amorphous SiO2 with 4.1 OH/nm², MoO2Cl2 adsorbed on a full inhibitor layer of tris(dimethylamino)(methyl)silane (bound by SiMe(NMe2)3 + H* → SiC5H15N2* + C2H7N; 1.4 per nm²), less one molecule per cell,, simulation cell cross-section 1.45 nm² by transition-state theory on HSE06-D3(BJ)//r2SCAN+rVV10 (remark: not checked against measurements; one patch of a glass that a learned potential made; the slab has a lower form; with estimated vibrations) → activation energy for molecular desorption from the Arrhenius equation at 400 °C 0.95 eV, base-10 logarithm of the rate constant for desorption of the intact molecule in s⁻¹ at 250 °C 9.0, base-10 logarithm of the rate constant for desorption of the intact molecule in s⁻¹ at 400 °C 11.1, base-10 logarithm of the rate constant for desorption of the intact molecule in s⁻¹ at 550 °C 12.4
B-doped wurtzite Al0.75Sc0.25N with B on 8.33% of cation sites, (0001) film, biaxial strain ε = -3%, one quasi-random cation arrangement in an Al32Sc12B4N48 cell by r2SCAN (remark: not checked against measurements) → piezoelectrically stiffened longitudinal sound velocity along the c axis 9.96 km s⁻¹
the reaction CH3NH2* → CH3NH* + H* on Si-terminated Mo3Si(110) by rev-vdW-DF2 → stretched N-H bond length in the TS geometry (bond breaking) 1.55 angstrom, abs(ν_imag) at the TS, rigid slab 1279 cm⁻¹, net QTAIM charge on the adsorbate in the transition state -0.58 e, change in forward activation energy on including zero-point energy -0.27 eV
bare TiN(100) surface, bis(ethylcyclopentadienyl)ruthenium adsorbed on a full inhibitor layer of N,N-dimethylaniline (bound by PhNMe2 → C8H10N* + ½ H2; 2.2 per nm²), less one molecule per cell,, simulation cell cross-section 1.78 nm² by transition-state theory on r2SCAN+rVV10 (remark: not checked against measurements; its electronic state is in doubt; with estimated vibrations) → activation energy for molecular desorption from the Arrhenius equation at 250 °C 1.25 eV, log10(A_des / s⁻¹) for molecular desorption at 250 °C 18.2, base-10 logarithm of the rate constant for desorption of the intact molecule in s⁻¹ at 150 °C 3.3, base-10 logarithm of the rate constant for desorption of the intact molecule in s⁻¹ at 250 °C 6.2, base-10 logarithm of the rate constant for desorption of the intact molecule in s⁻¹ at 350 °C 8.1
zinc blende ZnTe, Al_i center by DD-RSH-CAM (remark: this charge state isn't settled) → Al–Te nearest-neighbour bond length for charge +3 2.61 angstrom, Al–Zn nearest-neighbour bond length for charge -1 2.52 angstrom
CH3CH2CH* → CH3CH2C* + H* on the N-terminated ε-TaN(10-11) surface by harmonic transition-state theory on r2SCAN+rVV10//rev-vdW-DF2 (remark: the same calculation in rev-vdW-DF2 missed its lab check on barriers) → log10 of the rate constant of the forward reaction in s⁻¹ at 200 °C 9.6, log10 of the rate constant of the forward reaction in s⁻¹ at 300 °C 10.1, log10 of the rate constant of the forward reaction in s⁻¹ at 400 °C 10.5, log10 of the backward rate constant in site⁻¹ s⁻¹ at 300 °C and unit coverages 2.9
β-Si3N4, V_Si-O_N associate, charge -3, on the N site with 3 Si at 1.73 Å, atom: O with 2 Si at 1.62 to 1.63 Å, part of the defect by HSE06 ΔSCF on r2SCAN geometries (remark: such values missed their lab check) → O 1s core-level shift with respect to O_N in the +1 charge state -3.93 eV
the gas-phase reaction Hf(OiPr)4 → Hf(OiPr)3 + OiPr by a collision-limit estimate on ωB97M(2)//PBE0-D3(BJ) (remark: not checked against measurements) → log10 of the upper-bound first-order rate constant (s⁻¹) in the high-pressure limit at 200 °C -34.5, log10 of the upper-bound first-order rate constant (s⁻¹) in the high-pressure limit at 300 °C -24.8, log10 of the upper-bound first-order rate constant (s⁻¹) in the high-pressure limit at 400 °C -18.0
bare NiAl(110), surface Al atom (bonded to 6 Ni and 4 Al, and to Ni of the adsorbate; level with the adsorbate-free surface's top heavy atom) beside reacted Ni(CO)4 (split into C3NiO3 (on Al and Ni) and CO (on Ni)), coverage 1.08 per nm² by r2SCAN+rVV10 (remark: other products may be lower) → shortest Al–Ni bond length 2.48 angstrom, largest bond length d(Al–Ni) 2.63 angstrom, shortest Al–Al bond 2.81 angstrom, upper end of the Al–Al bond-length range 3.01 angstrom, Al(surface)-Ni(adsorbate) bond distance 2.51 angstrom
the gas-phase reaction SiF4(CO) → SiF4 + CO by PBE0-D3(BJ) (remark: not checked against measurements; a ligand is only loosely held) → bond dissociation energy at 298 K (as an enthalpy) 3.7 kJ mol⁻¹, ΔS_rxn at 298 K and 1 bar 97 J/(mol K)
Ti2AlC [P63/mmc], Co_i center by PBEsol on r2SCAN geometries (remark: not checked against measurements) → dissolution energy of Co, referenced to bulk Co 0.66 eV
(11-20) facet of α-AlF3, reaction Al* + F* + CH4(g) → Al(CH3)* + HF(g) at a top Al atom (originally bonded to 5 F), 1.39 nm^2 surface supercell by HSE06-D3(BJ)//r2SCAN+rVV10 (remark: not checked against measurements) → reaction energy ΔE for taking up the ligand 1.72 eV
gaseous Si(CH2Ph)F3, name: (benzyl)trifluorosilane by ωB97M-V//ωB97X-D3(BJ) → energy change on structural relaxation of the cation after vertical ionization -0.26 eV
amorphous indium gallium zinc oxide with an atomic ratio of In:Ga:Zn = 3:1:2, H atom (neighbours In at 1.76 Å (which has 3 O), In at 2.29 Å (5 O); nearest O at 2.50 and 3.04 Å) at an O vacancy holding two H (charge +2; as one H on metal and a hydroxyl; the missing O was bonded to 2 In and 1 Ga; nearest metals In at 2.1 Å, In at 2.4 Å, Ga at 2.4 Å, Ga at 3.2 Å and Zn at 3.5 Å) by LAK on r2SCAN geometries (remark: such values missed their lab check, which had only other elements; a learned potential made the glass) → ²H quadrupolar coupling constant (C_Q) 0.065 MHz, EFG asymmetry parameter η 0.10
diamond (C), V_C-Ge_C associate, lowest formation energy configuration for each q by r2SCAN → lowest principal value of the elastic dipole tensor for q = -2, EF = E_VBM (positive = expansive) -16.8 eV, second-largest principal value of the elastic dipole tensor Pij at q = -2 with the Fermi level at the valence band edge (positive sign for expansion) 32.7 eV, highest principal component of the elastic dipole tensor, P_max (charge state -2, Fermi level at the valence band maximum, positive for expansion of the host) 32.7 eV
gaseous Fe(C2H4)(CO)3, name: tricarbonyl(ethylene)iron by binary-encounter-Bethe (BEB) theory on Hartree-Fock orbitals with an ωB97M-V threshold (remark: not checked against measurements; Hartree-Fock's electronic state may differ from DFT's; a ground state's spin is unsure) → electron-impact ionisation rate coefficient for Maxwellian electrons at kT = 2 eV 6.3e-16 m³/s, electron-impact ionisation rate coefficient for Maxwellian electrons at kT = 3 eV 3.4e-15 m³/s, electron-impact ionisation rate coefficient for Maxwellian electrons at kT = 5 eV 1.8e-14 m³/s, electron-impact ionisation rate coefficient for Maxwellian electrons at kT = 10 eV 9.1e-14 m³/s
gaseous SiCl3(Me-amd)⁻, doublet, anion of: trichloro(N,N'-dimethylacetamidinato)silane by ωB97X-D3(BJ) → minimum center–ligand bond length r(Si–Cl) 2.123 angstrom, longest center-to-ligand Si–Cl distance 2.204 angstrom, minimum center–ligand bond length r(Si–N) 1.757 angstrom, longest center-to-ligand Si–N distance 1.809 angstrom, minimum bond angle θ(Cl–Si–Cl) 90 deg, θ_max(Cl–Si–Cl) 105 deg
non-crystalline InGaZnO4, O atom (bonded to 1 In and 3 Zn; 3.36 Å from the defect) at an O vacancy (charge +2; the missing O was bonded to 2 In and 2 Zn; nearest metals Zn at 2.2 Å, In at 2.4 Å, In at 2.4 Å, Ga at 3.0 Å and Zn at 3.5 Å) by r2SCAN (remark: not checked against measurements; a learned potential made the glass; includes a lasting rearrangement of the glass; without the cell's charged background, about 0.2 eV higher per unit of positive charge; with the core hole its sign may differ) → O 1s binding energy shift without final-state effects, relative to the O average in the defect-free film -0.16 eV, O 1s binding energy shift without final-state effects, relative to the same atom in the absence of the defect -0.43 eV
cerium-doped HfO2 in the polar Pca2_1 phase, Ce on 6.25% of cation sites, (111) thin film, in-plane biaxial strain -1%, one Hf30Ce2O64 quasirandom supercell, homogeneous ferroelectric switching along the polar/spacer layer-exchange path by r2SCAN+rVV10 → mean displacement of the anion sublattice relative to the cation sublattice 0.568 angstrom, average effective charge carried by an anion during switching -1.94 e
gas-phase dissociation ZrPhCl3 → ZrPhCl2 + Cl by PBE0-D3(BJ)//ωB97X-D3(BJ) (remark: not checked against measurements) → energy required to break the bond at T = 0 K 5.05 eV
Zr5Ir3 [P63/mcm], r2SCAN structure by r2SCAN + Boltzmann transport with a constant relaxation time (remark: this method missed its lab check on Hall coefficients for a constant mean free path; so anisotropic that a polycrystal's value can lie far from the mean) → ordinary Hall coefficient for B ∥ a and ωcτ ≪ 1 at 295 K (RH < 0 for electrons) 0.129 ×10⁻¹⁰ m³/C, 295 K low-field ordinary Hall coefficient (B along c, electrons negative, holes positive) -29.2 ×10⁻¹⁰ m³/C, direction-averaged ordinary low-field Hall coefficient RH at 295 K (negative for electrons) -9.65 ×10⁻¹⁰ m³/C
Pt [Fm-3m], cleavage on the (111) plane, cut between atomic planes 2.27 Å apart by r2SCAN (remark: a lower, probably false magnetic state was set aside) → energy per unit area to pull the two half-crystals rigidly apart by 0.15 Å 0.135 J/m2, energy per unit area to pull the two half-crystals rigidly apart by 0.3 Å 0.452 J/m2, energy per unit area to pull the two half-crystals rigidly apart by 0.45 Å 0.843 J/m2, energy per unit area to pull the two half-crystals rigidly apart by 0.6 Å 1.239 J/m2, energy per unit area to pull the two half-crystals rigidly apart by 0.8 Å 1.719 J/m2, energy per unit area to pull the two half-crystals rigidly apart by 1.05 Å 2.203 J/m2
amorphous Ga-Zn oxide (Ga:Zn = 1:5), O atom (bonded to 1 Ga and 2 Zn; 2.90 Å from the defect) (the lower in coupling of 2 such) at an O vacancy holding one H (charge -1; as H on metal; the missing O was bonded to 1 Ga and 2 Zn; nearest metals Zn at 1.8 Å, Zn at 2.1 Å, Zn at 2.7 Å, Zn at 2.7 Å and Ga at 2.9 Å) by r2SCAN (remark: such values missed their lab check; a learned potential made the glass; metals trap two of the electrons, and in HSE06 such forms are almost never as stable as charge +1) → ¹⁷O quadrupolar coupling constant C_Q 3.91 MHz, EFG asymmetry parameter η 0.85
polar Pca2₁ Hf0.5Zr0.5O2 containing Lu on 18.8% of cation sites together with compensating O-site vacancies on 4.69% of O sites, fully relaxed, single Hf13Zr13Lu6O61 SQS by HSE06 (remark: not checked against measurements; the polar phase is strongly distorted) → mean optical dielectric constant 4.35
one phosphorus atom replacing a host atom 5.2 Å beneath the (100) face of ferromagnetic nickel by r2SCAN+rVV10 on rescaled rev-vdW-DF2 geometries (remark: the same calculation in rev-vdW-DF2 missed its lab check on pure metals) → E_f(P_Ni) vs. PH3(g) − 3/2 H2(g) and FM solid Ni -1.12 eV
H interstitial in an amorphous In-Zn mixed oxide (In:Zn = 1:2 by moles of metal), number of atoms: 156, sample index: 2, Fermi level: CBM, reference: ½H2 by HSE06 (remark: a learned potential made the glass; the activation energy is too high, to judge by measurements; corrected for the glass's own relaxation) → E_f + Em (lowest formation energy, long-range migration barrier), q = +1 -0.03 eV
the third transition state in the aqueous cleavage of the Si-O bond of Si(OH)3-OB(OH)3⁻ (a cluster model of borosilicate glass) by water (helped by H3PO4), 3 further explicit waters, etchant at 1 mol/L, associative path; at this point: Si-O breaks by B3LYP-D4/C-PCM → interatomic distance r(Si-O) for the bond to the departing group 2.268 angstrom, imaginary-mode frequency νi (magnitude) 138 cm⁻¹
Ru(dmpd)2 adsorbed on Ru(0001) precovered with 5.0 H per nm², 1.59 nm² cell, dmpd: 2,4-dimethylpentadienyl by optB88-vdW//rev-vdW-DF2 (remark: the same calculation in rev-vdW-DF2 missed its lab check on clean surfaces; the search may have missed a lower arrangement of the layer) → adsorption energy, with more negative values meaning stronger binding -0.94 eV, weakening of adsorption relative to the clean surface (positive if weaker) 0.17 eV
Sc2C [P-3m1] by rev-vdW-DF2 (remark: not checked against measurements) → formation energy from the elements -0.48 eV per atom
a-InGaO (In:Ga = 3:1), O atom (neighbours Ga at 1.84 Å (which has 4 O), In at 2.10 Å (6 O), In at 2.17 Å (6 O); 2.51 Å from the defect) at an O vacancy (charge 0; the missing O was bonded to 1 In and 2 Ga; nearest metals Ga at 1.5 Å, In at 1.9 Å, Ga at 2.4 Å, Ga at 2.7 Å and Ga at 3.5 Å) by r2SCAN (remark: not checked against measurements; a learned potential made the glass; with the core hole its sign may differ) → O 1s binding energy shift without final-state effects, relative to the O average in the defect-free film -0.59 eV, O 1s binding energy shift without final-state effects, relative to the same atom in the absence of the defect 0.40 eV
amorphous HfO2 with 6.7 F per nm², full inhibitor layer of (dimethylamino)trimethylsilane (bound by SiMe3(NMe2) + F* → C2H6N* + SiC3H9F), 1.19 nm² cell, 2.5 molecules per nm² by r2SCAN+rVV10 (remark: another form might fill its gaps; one patch of a glass that a learned potential made; the slab has a lower form; this layer may not form) → diameter of the largest hole left once the weakest-bound molecule is removed 7.0 angstrom, surface coverage θ from the molecules' van der Waals radii 0.51, maximum pinhole diameter 5.1 angstrom, mean vertical distance from the surface to the molecules' topmost atoms 1.8 angstrom
the reaction cyclo[CH2CH2CH2CHCHCH]* → chd* + H* on Al-terminated γ-TiAl(110), chd: 1,3-cyclohexadiene by rev-vdW-DF2 (remark: this method missed its lab check) → intrinsic activation energy of the surface step, from the adsorbed reactant 1.03 eV